Simulation summary

crystal & symmetry & functional & average volume per atom [Å³/atom] \\
\hline
ordered Cd0.75Hg0.25Te & No. 38 & PBEsol & 36 \\